We ran PET-MAD-S 1.6 (machine-learned potential) on K2Al2Se3S [P1] and found that its transverse speed of sound in a polycrystal is 1.652 km/s and its elastic Debye temperature is 170.7 K. When Ba3SiO5 [No. 215] is calculated with MACE-MPA-0 (machine-learned potential), the longitudinal speed of sound in a polycrystal is 4.688 km/s, the transverse speed of sound in a polycrystal is 2.448 km/s and the elastic Debye temperature is 305.0 K.